crystal	symmetry	case	method	remark	result
OsAl	Pm-3m	Pd on Os's site, rich limits set by the pure elements or spontaneous vacancies, ignoring other compounds	optB86b-vdW on r2SCAN geometries	not checked against measurements	solution energy of Pd under Os-rich conditions, relative to bulk Pd -1.16 eV; solution energy of Pd under Al-rich conditions, relative to bulk Pd -1.90 eV
interstitially incorporated W in amorphous Zr₂Al₂O₇	-	net charge +6, Fermi energy at midgap, cell average over ground-state sites	DD-PBE0 on r2SCAN geometries	not checked against measurements; a learned potential made the glass	solution energy referenced to the isolated W atom -6.55 eV
TiAlN₂	I4₁/amd	Pd_Al, chemically ordered alloy	PBEsol on r2SCAN geometries	not checked against measurements	solution energy of Pd relative to bulk Pd and bulk Al 4.78 eV
rhodium silicide	Pnma	Os_Si, rich limits from the elemental reference phases or the onset of spontaneous vacancy formation, neglecting secondary compound phases	r²SCAN	not checked against measurements	solution energy of Os under Rh-rich conditions, relative to bulk Os 2.77 eV; solution energy of Os under Si-rich conditions, relative to bulk Os 4.46 eV
amorphous Y2O3	-	one H2 molecule, at one cell's lowest site, centred 2.28 Å from the nearest atom of the undisturbed glass, closest contact H to O 2.05 Å	r2SCAN on r2SCAN+rVV10 geometries	not checked against measurements; a learned potential made the glass; for the intact gas, which may also react with the glass	energy of solution from the gas phase (negative if energetically favourable) 0.19 eV
interstitially incorporated In in amorphous Mo₂C	-	optimized from starting points in the largest free-volume pockets, avg. over sites	PBEsol on r2SCAN geometries	not checked against measurements; a learned potential made the glass	heat of solution relative to bulk In 2.02 eV
zirconium disilicide	Cmcm	Wᵢ	RPBE on r2SCAN geometries	not checked against measurements	heat of solution of W from bulk tungsten 1.94 eV
Nb₄N₃	I4/mmm	Ir_N, lowest-energy inequivalent site, rich limits bounded by the elemental phases or spontaneous vacancy formation, competing compounds not considered	optB86b-vdW on r2SCAN geometries	not checked against measurements	solution energy of Ir under Nb-rich conditions, relative to bulk Ir 4.34 eV; solution energy of Ir under N-rich conditions, relative to bulk Ir 7.03 eV
trinickel silicide	Pm-3m	bound S–vacancy pair, with the vacancy on the Si site,, S coordinated by 12 Ni, vacancy formation energy included, S referenced to S₂ gas and removed Si to elemental Si	RPBE on rescaled r2SCAN geometries	not checked against measurements	heat of solution without zero-point correction 2.03 eV; solution energy with zero-point vibrational energy (ZPVE) evaluated at the r2SCAN level 2.03 eV
iridium monosilicide	Pnma	La_Si	PBEsol on r2SCAN geometries	not checked against measurements; may not be converged with the cell's size	solution energy of La relative to bulk La and bulk Si 3.24 eV
non-crystalline Ta₂O₅	-	one Kr atom, most favorable site in one cell, center to nearest glass atom 2.81 Å before insertion, shortest contact after insertion 2.96 Å for Kr–O	PBE0-D3(BJ) on r2SCAN+rVV10 geometries	not checked against measurements; a learned potential made the glass	energy of solution from the gas phase (negative if energetically favourable) 0.13 eV
interstitially incorporated Mo in amorphous Y₂Si₂O₇	-	net charge +2, Fermi energy at midgap, cell average over ground-state sites	PBEsol on r2SCAN geometries	not checked against measurements; a learned potential made the glass	heat of solution relative to bulk Mo 3.09 eV; solution energy referenced to the isolated Mo atom -4.03 eV